Calculated properties

When the reaction NH2(g) + e⁻ → NH⁻(g) + H(g) is calculated with PBE0-D3(BJ)//ωB97X-D3(BJ) (remark: not checked against measurements), the thermochemical threshold energy at 0 K is 3.68 eV.

We ran CCSD(T)//ωB97X-D3(BJ) on the gas-phase dissociative ionization e⁻ + TeH(SMe) → Te(SMe)⁺ + H + 2 e⁻ (remark: not checked against measurements; a ground state's spin is unsure) and found that its thermochemical threshold energy at 0 K is 10.74 eV.